{"formula": "neutral hydrolysis of the Si-O bond of Si(CH₂OH)(OH)₂-OSiH₃ in water (cluster model of a low-k film or silane monolayer)", "case": "associative route in pure H₂O, 3 explicit waters in addition to the reactants", "xc": "r2SCAN-D4/SMD//B3LYP-D4", "remark": "this method missed its lab check", "Gibbs energy barrier at 25 °C (largest rise from the reactants or any minimum reached first) [kJ/mol]": 64.7, "log10 of the Eyring rate per bond in s⁻¹ (25 °C, in pure water)": 1.5}
{"formula": "attack by H₂O₂, with retention of its O–O bond, that ruptures the Ga–O bond of a GaCl₂(H₂O)-OGa(OH)₂(H₂O) cluster representing Ga₂O₃ in aqueous medium", "case": "3 extra explicit H2O, [etchant] = 1 M, incoming ligand coordinates to the metal first", "xc": "r2SCAN-D4/SMD//B3LYP-D4", "remark": "this method missed its lab check; the metal has fewer neighbors than in many solids, so may react far more easily than its film; the metal may hold too few waters; ωB97M-V's barriers on metals are below measured ones; forms with a further bridge, which can be much lower, were left out", "Gibbs energy barrier at 25 °C (largest rise from the reactants or any minimum reached first) [kJ/mol]": 33.1, "log10 of the Eyring rate per bond in s⁻¹ (25 °C, 1 mol/L of etchant)": 7.0}
{"formula": "aqueous cleavage of the Si-O bond of SiF3-OAl(OH)3⁻ (a cluster model of a silicate of Al) by water (helped by H3PO4)", "case": "with 3 extra explicit water molecules and 1 M etchant, via an associative route other than the lowest route identified", "xc": "LC-ωPBE-D3(BJ)/SMD//B3LYP-D4", "remark": "this method missed its lab check; the metal has fewer neighbors than in many solids, so may react far more easily than its film; the metal may hold too few waters; forms with a further bridge, which can be much lower, were left out", "Gibbs energy barrier at 25 °C (largest rise from the reactants or any minimum reached first) [kJ/mol]": 47.1}
{"formula": "the aqueous cleavage of the Si-H bond of Si-H at a corner of a ten-atom cage cut from silicon and capped with H, as on a (111) face (a cluster model of silicon) by NH2O⁻", "case": "3 further explicit waters, etchant at 1 mol/L, an alternative to the lowest path found, associative path", "xc": "PBE0-D3(BJ)/SMD//B3LYP-D4", "remark": "this method missed its lab check", "Gibbs energy barrier at 25 °C (largest rise from the reactants or any minimum reached first) [kJ/mol]": 109.8}
{"formula": "aqueous oxidation of the Si-Si bond of SiF3-SiF3 (a cluster model of silicon) by peracetic acid", "case": "alternative path (not the lowest found) via multi-step oxidation, 3 extra explicit waters, 1 M etchant", "xc": "PBE0-D3(BJ)/SMD//B3LYP-D4", "remark": "this method missed its lab check", "Gibbs energy barrier at 25 °C (largest rise from the reactants or any minimum reached first) [kJ/mol]": 29.6}
{"formula": "H₂O₂/HF oxidation of the Ge-H bond in the SiGe cluster model Ge(SiH₃)₃-H, in water", "case": "one-step oxidation by 1 molar preassociated etchant with 3 added explicit waters", "xc": "r2SCAN-D4/SMD//B3LYP-D4", "remark": "this method missed its lab check; B3LYP-D4 and ωB97M-V disagree, so the saddle may be misplaced; ωB97M-V's barriers for Ge and SiGe are far above those from measured etch rates", "Gibbs energy barrier at 25 °C (largest rise from the reactants or any minimum reached first) [kJ/mol]": 78.7, "log10 of the Eyring rate per bond in s⁻¹ (25 °C, 1 mol/L of preassociated etchant)": -1.0}
{"formula": "the aqueous cleavage of the Si-Si bond of Si(SiH3)F2-SiH3 (a cluster model of silicon) by HF2⁻", "case": "2 further explicit waters, etchant at 1 mol/L, associative path", "xc": "PBE0-D3(BJ)/SMD//B3LYP-D4", "remark": "this method missed its lab check", "Gibbs energy barrier at 25 °C (largest rise from the reactants or any minimum reached first) [kJ/mol]": 64.8, "log10 of the Eyring rate per bond in s⁻¹ (25 °C, 1 mol/L of etchant)": 1.4}
{"formula": "the aqueous cleavage of the Si-N bond of Si(NH2)2(OH)-NHSiH3 (a cluster model of silicon nitride) by water", "case": "no further explicit waters, etchant at 1 mol/L, associative path", "xc": "r2SCAN-D4/SMD//B3LYP-D4", "remark": "this method missed its lab check; probably overstates the barrier, as another protonated group would leave first; ωB97M-V's Si-N barriers are far below those from measured etch rates", "Gibbs energy barrier at 25 °C (largest rise from the reactants or any minimum reached first) [kJ/mol]": 87.9, "log10 of the Eyring rate per bond in s⁻¹ (25 °C, in pure water)": -2.6}
{"formula": "cleavage of the Si–N bond by aqueous H₂PO₄⁻ in the Si(CH₂SiH₃)(OH)₂-NHSiH₃ cluster model of SiCN", "case": "3 extra explicit H2O, [etchant] = 1 M, associative pathway", "xc": "LC-ωPBE-D3(BJ)/SMD//B3LYP-D4", "remark": "this method missed its lab check; ωB97M-V's Si-N barriers are far below those from measured etch rates", "Gibbs energy barrier at 25 °C (largest rise from the reactants or any minimum reached first) [kJ/mol]": 60.9, "log10 of the Eyring rate per bond in s⁻¹ (25 °C, 1 mol/L of etchant)": 2.1}
{"formula": "H₃O⁺-mediated Ge–O bond hydrolysis in Ge(OGeH₃)₂(OH)–OGeH₃ (GeO₂ cluster model) in aqueous solution", "case": "3 extra explicit H2O, [etchant] = 1 M, associative pathway", "xc": "LC-ωPBE-D3(BJ)/SMD//B3LYP-D4", "remark": "this method missed its lab check; probably too high, as the hydronium must stay beside the bond", "Gibbs energy barrier at 25 °C (largest rise from the reactants or any minimum reached first) [kJ/mol]": 50.4, "log10 of the Eyring rate per bond in s⁻¹ (25 °C, 1 mol/L of etchant)": 4.0}
{"formula": "Sn-O bond breaking by H₃PO₄(aq) in SnO₂ modeled as a Sn(OH)₃-OSn(OH)₃ cluster", "case": "microsolvated by 2 additional H2O, etchant at 1 M, associative route (new group binds the metal first), not the lowest identified", "xc": "r2SCAN-D4/SMD//B3LYP-D4", "remark": "this method missed its lab check; the metal has fewer neighbors than in many solids, so may react far more easily than its film; the metal may hold too few waters; ωB97M-V's barriers on metals are below measured ones; forms with a further bridge, which can be much lower, were left out", "Gibbs energy barrier at 25 °C (largest rise from the reactants or any minimum reached first) [kJ/mol]": 58.6}
{"formula": "the aqueous cleavage of the Si-C bond of SiF3-C2H5 (a cluster model of a low-k film, as made or after a plasma) by F⁻", "case": "3 further explicit waters, etchant at 1 mol/L, an alternative to the lowest path found, associative path", "xc": "PBE0-D3(BJ)/SMD//B3LYP-D4", "remark": "this method missed its lab check", "Gibbs energy barrier at 25 °C (largest rise from the reactants or any minimum reached first) [kJ/mol]": 138.5}
{"formula": "H₃O⁺-mediated Si–N bond hydrolysis in Si(OH)₃–N(CH₃)SiH₃ (SiCN cluster model) in aqueous solution", "case": "3 extra explicit H2O, [etchant] = 1 M, associative pathway", "xc": "ωB97M-V/C-PCM//B3LYP-D4", "remark": "this method missed its lab check; ωB97M-V's Si-N barriers are far below those from measured etch rates", "Gibbs energy barrier at 25 °C (largest rise from the reactants or any minimum reached first) [kJ/mol]": 30.4, "log10 of the Eyring rate per bond in s⁻¹ (25 °C, 1 mol/L of etchant)": 7.5}
{"formula": "the aqueous cleavage of the Si-O bond of Si(OH)2-O in the ring Si(OH)2O(SiH2O) (a cluster model of strained SiO2) by HO2⁻ (keeping its O-O bond)", "case": "3 further explicit waters, etchant at 1 mol/L, associative path", "xc": "ωB97M-V/SMD//B3LYP-D4", "remark": "this method missed its lab check; another of the molecules may react from a side branch more easily", "Gibbs energy barrier at 25 °C (largest rise from the reactants or any minimum reached first) [kJ/mol]": 35.4, "log10 of the Eyring rate per bond in s⁻¹ (25 °C, 1 mol/L of etchant)": 6.6}
{"formula": "aqueous reaction in which F⁻ breaks the Ge-Ge bond of the Ge model cluster Ge(GeH₃)(OH)₂-GeH₃", "case": "microsolvated by 4 extra waters, 1 mol/L etchant, direct reaction without forming an adduct, not the most favorable path found", "xc": "ωB97M-V/C-PCM//B3LYP-D4", "remark": "this method missed its lab check; ωB97M-V's barriers for Ge and SiGe are far above those from measured etch rates", "Gibbs energy barrier at 25 °C (largest rise from the reactants or any minimum reached first) [kJ/mol]": 95.1}
{"formula": "the aqueous cleavage of the Ta-O bond of TaO(OH)2-OTaO(OH)2 (a cluster model of Ta2O5) by HF", "case": "6 further explicit waters, etchant at 1 mol/L, a path on which the metal first binds the new group", "xc": "ωB97M-V/C-PCM//B3LYP-D4", "remark": "this method missed its lab check; the metal has fewer neighbors than in many solids, so may react far more easily than its film; the metal may hold too few waters; ωB97M-V's barriers on metals are below measured ones; forms with a further bridge, which can be much lower, were left out", "Gibbs energy barrier at 25 °C (largest rise from the reactants or any minimum reached first) [kJ/mol]": 76.1, "log10 of the Eyring rate per bond in s⁻¹ (25 °C, 1 mol/L of etchant)": -0.5}
{"formula": "the aqueous oxidation of the Si-Sb bond of SiH2(OH)-SbH2 (a cluster model of antimony-doped silicon) by H2O2 with HCl", "case": "3 further explicit waters, etchant at 1 mol/L, its parts already together, multistep oxidation", "xc": "LC-ωPBE-D3(BJ)/SMD//B3LYP-D4", "remark": "this method missed its lab check", "Gibbs energy barrier at 25 °C (largest rise from the reactants or any minimum reached first) [kJ/mol]": 113.6, "log10 of the Eyring rate per bond in s⁻¹ (25 °C, 1 mol/L of preassociated etchant)": -7.1}
{"formula": "acid hydrolysis of the Si–N bond in the silicon nitride cluster model SiF₃-NHSi(NH₂)₃ by H₃O⁺ in aqueous solution", "case": "3 extra explicit H2O, [etchant] = 1 M, associative pathway", "xc": "ωB97M-V/SMD//B3LYP-D4", "remark": "this method missed its lab check; ωB97M-V's Si-N barriers are far below those from measured etch rates", "Gibbs energy barrier at 25 °C (largest rise from the reactants or any minimum reached first) [kJ/mol]": 33.6, "log10 of the Eyring rate per bond in s⁻¹ (25 °C, 1 mol/L of etchant)": 6.9}
{"formula": "aqueous-phase Si–F bond cleavage by H2O in a Si(SiH₃)₃–F cluster representing silicon after halogen etching", "case": "1 further explicit water, in pure water, an alternative to the lowest path found, associative path", "xc": "LC-ωPBE-D3(BJ)/SMD//B3LYP-D4", "remark": "this method missed its lab check", "Gibbs energy barrier at 25 °C (largest rise from the reactants or any minimum reached first) [kJ/mol]": 110.8}
{"formula": "Ge–N bond-breaking step in wet etching of surface-oxidized germanium nitride by aqueous HF with H₃O⁺ (GeF₃-NH₂ cluster)", "case": "3 extra explicit H2O, [preassociated etchant] = 1 M, associative alternative to the lowest-energy path found", "xc": "r2SCAN-D4/SMD//B3LYP-D4", "remark": "this method missed its lab check; rough, as a constrained structure stands in for a saddle", "Gibbs energy barrier at 25 °C (largest rise from the reactants or any minimum reached first) [kJ/mol]": 98.4}
{"formula": "Ga-As bond breaking by HF(aq) in GaAs modeled as a Ga(OH)₂(H₂O)-AsH₂ cluster", "case": "4 extra explicit H2O, [etchant] = 1 M, incoming ligand coordinates to the metal first", "xc": "ωB97M-V/SMD//B3LYP-D4", "remark": "this method missed its lab check; the metal has fewer neighbors than in many solids, so may react far more easily than its film; the metal may hold too few waters; ωB97M-V's barriers on metals are below measured ones", "Gibbs energy barrier at 25 °C (largest rise from the reactants or any minimum reached first) [kJ/mol]": 81.5, "log10 of the Eyring rate per bond in s⁻¹ (25 °C, 1 mol/L of etchant)": -1.5}
{"formula": "the aqueous cleavage of the Zn-O bond of Zn(OH)(H2O)2-OSn(OH)3 (a cluster model of an oxide of In, Ga, Zn or Sn, such as IGZO or ITO) by HF2⁻", "case": "3 further explicit waters, etchant at 1 mol/L, a path on which the metal first binds the new group", "xc": "ωB97M-V/C-PCM//B3LYP-D4", "remark": "this method missed its lab check; the metal has fewer neighbors than in many solids, so may react far more easily than its film; the metal may hold too few waters; ωB97M-V's barriers on metals are below measured ones; forms with a further bridge, which can be much lower, were left out", "Gibbs energy barrier at 25 °C (largest rise from the reactants or any minimum reached first) [kJ/mol]": 45.3, "log10 of the Eyring rate per bond in s⁻¹ (25 °C, 1 mol/L of etchant)": 4.9}
{"formula": "Si-Si scission by HF(aq) (Si model cluster: SiH(SiH₃)₂-SiH₃)", "case": "no explicit water beyond the model, etchant concentration 1 mol·L⁻¹, direct mechanism, no adduct formed", "xc": "DLPNO-CCSD(T)/CBS//B3LYP-D4 plus ωB97M-V/SMD solvation", "remark": "this method missed its lab check", "Gibbs energy barrier at 25 °C (largest rise from the reactants or any minimum reached first) [kJ/mol]": 202.8, "log10 of the Eyring rate per bond in s⁻¹ (25 °C, 1 mol/L of etchant)": -22.7}
{"formula": "cleavage of the In–P bond by aqueous OH⁻ in the In(OH)₂(H₂O)-PH₂ cluster model of InP", "case": "3 more waters included explicitly, 1 mol dm⁻³ etchant, proceeds by hydrolysis", "xc": "r2SCAN-D4/SMD//B3LYP-D4", "remark": "this method missed its lab check; the metal has fewer neighbors than in many solids, so may react far more easily than its film; the metal may hold too few waters; ωB97M-V's barriers on metals are below measured ones", "Gibbs energy barrier at 25 °C (largest rise from the reactants or any minimum reached first) [kJ/mol]": 100.2, "log10 of the Eyring rate per bond in s⁻¹ (25 °C, 1 mol/L of etchant)": -4.8}